Computed values

In$_{7}$Pt$_{2}$Ca (Fmmm), Pb$_{In}$ (12-fold site), substitution level 1/21
functional: PET-OMat-S (machine-learned potential)
substitutional energy: 0.21 eV

InSiTe$_{3}$ (P$\bar{3}$1m)
functional: HSE06+D3
unit-cell parameter a: 7.053 Å
unit-cell edge length c: 7.292 Å
mass density: 5.558 g cm⁻³
mean nearest-neighbour distance: 2.561 Å
average spacing between adjacent layers: 7.292 Å

MoZnN$_{2}$ (P6$_{3}$mc)
functional: r²SCAN+SOC
remark: doubtful: the gap is so narrow that the bands may be crossed or inverted
computed energy band gap: 0.06 eV

ScIrGa (Pnma)
functional: r²SCAN+SOC
DOS near E$_{F}$ (about ±0.4 eV): 0.502 states/eV per atom

AuBaGe, (11$\bar{2}$0) slab, ca. 9 Å thick, in the ordered crystal's own setting, outermost Ba sites occupied by La
functional: r²SCAN
workfunction: 3.70 eV

(110) BiSnIn$_{3}$ surface (C2/m), 8.3 Å thick film
functional: HSE12s+SOC
workfunction: 3.95 eV

A15 SnV$_{3}$, Pt$_{Sn}$, substitution level 1/8
functional: r²SCAN
DOS near E$_{F}$ (about ±0.4 eV): 1.168 states/eV per atom

(100) Cr$_{7}$V surface (I4/mmm), 10.0 Å thick film
functional: r²SCAN
mean nearest-neighbour distance: 2.401 Å
distance between the top and bottom atomic planes of the slab: 8.119 Å
minimum atomic pair distance r$_{min}$: 2.357 Å

Rh$_{3}$Nb$_{2}$Ta (P4/mmm), neutral V$_{Ta}$, supercell of 24 atoms
functional: GGA-PBEsol
DOS near E$_{F}$ (about ±0.4 eV): 0.751 states/eV per atom

HfTi2Ga2 (P4/mbm), (100) surface, 3.6 Å film
functional: HISS
workfunction: 4.09 eV

BiSc$_{4}$Sb$_{2}$ (I$\bar{4}$2d), neutral V$_{Sc}$, pure-element reservoirs, 28-atom supercell
functional: SOGGA
remark: doubtful: it includes the strain energy of another functional's geometry
defect formation energy: 1.55 eV

NbO, (110) slab, about 10 Å thick, with antimony in place of the outermost niobium
functional: r²SCAN+rVV10
workfunction: 4.25 eV

β-MoZnO$_{4}$, Sn$_{Mo}$, substitution level 1/4
functional: RS-DDH
computed largest spacing between adjacent energy levels near the Fermi level: 2.194 eV
computed energy gap between occupied and unoccupied states: 2.194 eV
total spin magnetic moment of the cell: 2 μB
maximum spin magnetic moment on a single atom: 0.733 μB
lab value: undoped MoZnO4 (wolframite, P2/c): band gap = 3.22 eV

MnIn$_{2}$TeO$_{8}$ (Cmmm)
functional: GAM
remark: doubtful: it includes the strain energy of another functional's geometry
formation energy: -1.15 eV/atom

TlLi$_{2}$Cl$_{3}$ (Immm)
functional: vdW-DF-C09
remark: without LO-TO splitting
highest optical phonon frequency at Γ: 367 1/cm

TaRh2Al (I4/mmm)
functional: r²SCAN+rVV10
DOS near E$_{F}$ (about ±0.2 eV): 0.397 states/eV per atom
mean Fermi velocity ⟨v$_{F}$⟩: 3.562 10⁵ m/s

Pt$_{2}$SnTiSe$_{8}$ (C2/m), neutral Sn$_{i}$, supercell of 24 atoms
functional: HSE06
DOS near E$_{F}$ (about ±0.4 eV): 0.195 states/eV per atom

GaCu$_{4}$Gd (F$\bar{4}$3m)
functional: BEEF-vdW
magnetization M: 1.17 μ_B/atom

Ta$_{2}$Mg$_{2}$O$_{7}$ (P$\bar{1}$)
functional: GGA-PBEsol
static dielectric constant: 16.8

Pt$_{2}$IrBa$_{6}$ (R$\bar{3}$)
functional: v2-sregTM
DOS near E$_{F}$ (about ±0.4 eV): 0.687 states/eV per atom

Mg$_{4}$CaSrO$_{6}$ (C2/m)
functional: mBEEF
CBM effective mass: 0.45 m₀

(100) Ga$_{2}$ZnCuLa surface (I$\bar{4}$m2), 4.3 Å thick film
functional: GGA-PBEsol
DOS near E$_{F}$ (about ±0.2 eV): 0.797 states/eV per atom

Al$_{2}$W$_{3}$NbN$_{6}$ (R3), C$_{N}$ (site 3 of 4), x_C = 5.56%
functional: MGGAC
remark: doubtful: the cells may differ in a second way, such as a distortion that only some of them made, so their differences needn't come from the stated change
DOS near E$_{F}$ (about ±0.4 eV): 0.232 states/eV per atom

In$_{6}$AuCuPd$_{8}$ (I4/mmm)
functional: GGA-PBEsol
formation energy: -0.44 eV/atom